Computed values

| formula | system | functional | remark | result |
|---|---|---|---|---|
| 4H-CSi | Si on the C site next to Sc substituting for Si | HSE | Sc_Si–Si_C(+4) may not be converged | pair binding energy for EF at the VBM (> 0 is attractive) 3.30 eV |
| sinnerite (As4Cu6S9) | Cu on the As site, position 1a, x/a = 0.26, y/b = 0.75, z/c = 1.0 | r²SCAN with HSE06 band edges | further charges may be stable | acceptor ionization energy (1−/0) 0.02 eV; transition level ε(1−/0) measured down from the CBM 1.09 eV; transition level ε(2−/1−) measured from the VBM 0.29 eV; transition level ε(2−/1−) measured down from the CBM 0.81 eV |